DFT results

crystal	space group	case	theory	remark	relative total energy (P1 phase taken as zero) [meV atom⁻¹]
α-quartz silicon dioxide	-	-	PET-OMat-S (machine-learned potential)	-	-33.10
WO3	Pm-3m	-	PET-OMat-S (machine-learned potential)	doubtful	-49.98
AlSb (aluminium antimonide)	Cm, #8	initial space group Cm	PBEsol	doubtful	-4.68